Simulation summary

Compound  Case  Functional  Remark  Lowest thermodynamically stable charge state [e]
beta-Si₃N₄  Taᵢ  DD-RSH-CAM  a lower state may be missing; this method missed its lab check  -1
polar orthorhombic ZrO₂  Auᵢ  r²SCAN with HSE06 band edges  a lower state may be missing; the carriers may be the host's own; the guest may have taken a host atom's site; a further charge may be stable  -1